First-principles data

1. SrCrO(AsO4) (C2/c): r2SCAN+U theoretical lowest direct bandgap 1.95 eV